DFT results

When chalcopyrite GaP₀.₅As₀.₅ is calculated with SevenNet-l3i5 (machine-learned potential), the formation energy is -0.39 eV per atom. We ran PBE+D3(BJ) on ordered SnAs₀.₅P₀.₅ in P4/mmm, no. 123 and found that its transverse speed of sound in a polycrystal is 2.566 km/s and its elastic Debye temperature is 300.1 K. We ran r2SCAN meta-GGA on Cu₃Sn in P6₃/mmc, no. 194 and found that its density of states within about 0.2 eV of the Fermi level is 0.248 states/eV per atom. When TiTaSi₄(010) surface in Amm2, no. 38 (film thickness 7.1 Å) is calculated with r²SCAN+SOC (remark: doubtful: it includes the strain energy of another functional's geometry), the surface energy is 1.86 J/m². When ordered Hf₀.₅Ti₀.₅N(112̄0) surface in P6̄m2, no. 187 (film thickness 7.6 Å) is calculated with DFT (PBE), the surface energy is 2.55 J/m². When CoNiCu₄ in R3̄m, no. 166 is calculated with DFT (PBEsol), the density of states within about 0.4 eV of the Fermi level is 1.040 states/eV per atom, the spin polarisation near the Fermi level is -46.16 % and the largest spin moment on one atom is 1.418 μB. When BN in P6̄m2, no. 187 is calculated with DFT-LDA (remark: doubtful), the hole mass (harmonic mean over directions) is 0.891 m_e. When orthorhombic perovskite BaPbO₃ is calculated with MACE-MPA-0 (machine-learned potential), the formation energy is -1.85 eV per atom. As measured, TiO2 (rutile, P42/mnm) has a mean surface energy of 2.2 J/m² (anhydrous surface). We ran MACE-MPA-0 (machine-learned potential) on the (100) surface of TiO2-II in Pbcn (4.5 Å film) and found that its surface energy is 0.94 J/m². When PtPdGeSi(100) surface in Pmn2₁, no. 31 (film thickness 7.2 Å) is calculated with r2SCAN meta-GGA, the mean distance to the nearest neighbour is 2.401 Å, the distance between the film's outermost nuclei is 5.497 Å and the shortest distance between two atoms is 2.327 Å. We ran optB88-vdW on a sheet of BiSbSeTe2 in R3m (1 layer) (remark: doubtful: it includes the strain energy of another functional's geometry) and found that its formation energy is -0.10 eV per atom. When TiVMnCo(110) surface in P4mm, no. 99 (film thickness 4.1 Å) is calculated with DFT (PBEsol), the net magnetic moment is 0.12 μB per atom. We ran DFT (PBE) on Pt2Ge in I4/mmm and found that its density of states within about 0.4 eV of the Fermi level is 0.269 states/eV per atom. When a Ni_Co center in Heusler FeCo₂In in Fm3̄m, no. 225 (1-in-16 replacement) is calculated with DFT (PBEsol) (remark: doubtful: the average over energy may be far from the value at the Fermi level itself, and can even change the other way), the density of states within about 0.4 eV of the Fermi level is 0.621 states/eV per atom and the spin polarisation near the Fermi level is -34.11 %. When P substituting for Se (next to 3 Hf) in HfZrS2Se2 in P3m1 (1 in 8) is calculated with r²SCAN+rVV10 (remark: doubtful), the net spin moment of the cell is 0.224 μB and the largest spin moment on one atom is 0.045 μB. We ran HSE06@PBE on Tl₂SnCl₆(111) surface in Fm3̄m, no. 225 (film thickness 11.9 Å) and found that its ionization potential is 8.26 eV. We ran rSCAN on LiYHfZr in P3m1, no. 156 and found that its formation energy is 0.20 eV per atom. We ran DFT (PBEsol) on a sheet of Bi2Sb2SeSTe4 and found that its ionization potential is 5.13 eV. We ran r2SCAN meta-GGA on TiNbCN(010) surface in C2/m, no. 12 (film thickness 4.6 Å) and found that its work function is 3.74 eV. When Bi₃Fe₂NiS₈ in R3m, no. 160 is calculated with DFT (PBE) (remark: doubtful), the formation energy is -0.20 eV per atom. We ran r2SCAN meta-GGA on Li₃Au₂F₅ in Immm, no. 71 and found that its density of states within about 0.4 eV of the Fermi level is 0.200 states/eV per atom. We ran r2SCAN meta-GGA on a two-dimensional structure of TeCrO₆ in Pm, no. 6 (2 layers thick) (remark: doubtful) and found that its electron affinity is 6.86 eV. When L10 TiAl(110) surface (film thickness 4.0 Å) is calculated with DFT (PBEsol), the density of states within about 0.2 eV of the Fermi level is 2.178 states/eV per atom. When ordered Ga₀.₅Al₀.₅N(112̄0) surface in P3m1, no. 156 (film thickness 6.2 Å) is calculated with DFT-LDA, the ionization potential is 6.09 eV.